Within r2SCAN+D3(BJ)-ATM, ordered LaPtI₀.₅Br₀.₅ (C2/m, monoclinic) is found to have a ΔE_mix vs. P3̄m1 LaPtI and P3̄m1 LaPtBr of 0.744 meV per atom.